First-principles data

According to r2SCAN+rVV10, atomic H adsorbed on the clean MgO(100) surface (coverage 0.71 per nm²) has an E_def,surf of 0.55 eV, an adsorbate-slab interaction energy, excluding deformation energies of -1.22 eV, an E_ads,nl (nonlocal dispersion part of the adsorption energy) of -0.08 eV, a zero-point vibrational energy difference upon adsorption of 0.26 eV and a highest harmonic wavenumber of the adsorbate of 2914 cm⁻¹.
At the transition-state theory on optB88-vdW//r2SCAN+rVV10 level, ethanethiol adsorbed on clean Ru(0001) surface (1.01 nm² cell) (remark: not checked against measurements) shows an Arrhenius activation energy for molecular desorption (250 °C) of 1.51 eV, a log10(k_des/s⁻¹) for molecular desorption at 150 °C of -0.7, a log10(k_des/s⁻¹) for molecular desorption at 250 °C of 2.8, a log10(k_des/s⁻¹) for molecular desorption at 350 °C of 5.1 and a log10(k_des/s⁻¹) for molecular desorption at 450 °C of 6.8.
According to HSE06 (partly with r2SCAN force constants) + T-matrix and Boltzmann transport, As_{P} in zincblende AlP (neutral) (remark: the same calculation in r2SCAN missed its lab check) has a κ_lat(300 K) at a defect concentration of 1×10¹⁷ cm⁻³ of 105 W/m·K, a phonon thermal conductivity at 300 K and a defect density of 1 × 10¹⁸ cm⁻³ of 104 W/m·K, a κph (T = 300 K, n_def = 1 × 10¹⁹ cm⁻³) of 95.8 W/m·K, a κ_latt(300 K) at a defect concentration of 1×10²⁰ cm⁻³ of 62.7 W/m·K and a lattice part of the thermal conductivity at 300 K with 1 × 10²¹ defects per cm³ of 25.3 W/m·K.
According to r²SCAN, Tc on Ga's site in β-Ga2O3 (space group C2/m) (on the Ga site with 6 O neighbours at a mean 2.00 Å, net spin 3 μB at charge +1 and 2 μB at charge 0) (remark: this method missed its lab check) has a (1+/0) level relative to the valence band maximum of 2.88 eV and a donor ionization energy (1+/0) of 0.14 eV.
According to r2SCAN+rVV10, an O atom (bonded to H and C, and to Hf of the surface; donating an H bond to O) of intact adsorbed iPrOH on hydroxylated (-111) surface of monoclinic HfO2 with 2.3 terminal and 2.3 bridging OH groups per nm² (coverage 0.76 per nm²) has a d_O-H of 1.01 angstrom, a d_O-C of 1.45 angstrom, an adsorbate–surface O–Hf bond length of 2.26 angstrom, a H···O distance as donor D in D–H···O of 1.63 angstrom and a height relative to the topmost heavy atom of the surface before adsorption of 0.4 angstrom.
According to HISS, interstitial O in amorphous InGaZnO4 of low density (5.24 g/cm³) (at a site where it rests at charge 0 as a peroxide ion, with O bonded to Ga at 1.93 Å, In at 2.14 Å, and O bonded to In at 2.24 Å, Zn at 2.31 Å, In at 2.31 Å) (remark: a learned potential made the glass; not checked against measurements, and a related check on crystals missed; a single hole may be bound too weakly; one site in one model) has a (0/1−) level's depth below the conduction band minimum of 0.84 eV, a (1−/2−) level's depth below the conduction band minimum of 1.33 eV, an acceptor ionization energy (0/1−) of 2.44 eV and a (1−/2−) level relative to the valence band maximum of 1.96 eV.
According to r2SCAN-D4//ωB97X-D3(BJ), the gas-phase ion-pair formation e⁻ + Ru(CO)4(N2) → Ru(CO)4⁻ + N2⁺ + e⁻ (remark: not checked against measurements) has a thermodynamic energy threshold E_thr at 0 K of 13.87 eV.
According to r2SCAN+rVV10, the etch step HCl(g) → Cl (on 1 Si) + H (on 1 N) (HCl splitting its H-Cl bond, starting over Si and N) on bare β-Si3N4(0001) (1.50 nm² cell) (remark: the surface is metastable, as it has a lower form; charges from the smooth valence density) has a net Bader charge on the atoms originating from the gas, with the products adsorbed of -0.27 e.